DFT results

formula  space group  case  functional  remark  result
SSeZr  P2_1/m  +1.5% biaxial strain in the (100) plane  HSE06+D3  -  calculated lowest direct bandgap 1.706 eV; E(ε) − E(0) 4.871 meV/atom; average in-plane stress (σ_xx + σ_yy)/2 (tensile > 0) 2.061 GPa
Br3SbSr3  Pm-3m  -  HISS  -  lowest optical-branch frequency at the BZ center (negative for an imaginary mode) 40.17 cm⁻¹
ordered MgCl1.5Br0.5  Pmm2  -  rVV10  -  mean atomic volume 27.0 Å^3/atom
AlIn2N7Sc4  R3m  -  PET-MAD-S 1.6+D3(BJ) (machine-learned potential)  -  G_H 140.0 GPa; Hill Young's modulus E_H 344.5 GPa; single-crystal elastic constant C11 418.2 GPa; single-crystal elastic constant C12 127.4 GPa; single-crystal elastic constant C13 98.08 GPa; single-crystal elastic constant C33 435.0 GPa
Cd3MgS2Te2  P3m1  at 6 GPa  DFT-HSE06  without LO-TO splitting  highest phonon wavenumber at q = 0 (without LO–TO splitting) 412 cm⁻¹
Co3Fe2Mn  P4/mmm  -  PBEsol+SOC  -  net spin moment 2.26 μB per atom
GaIn2B2As5  Cm  -  MACE-MPA-0 (machine-learned potential)  -  bulk modulus B 66 GPa
4Hb-tantalum disulphide  -  -0.5% biaxial strain in the (0001) plane  r²SCAN+D3(BJ)  -  out-of-plane strain ε_⊥ for the (0001) orientation 0.164 %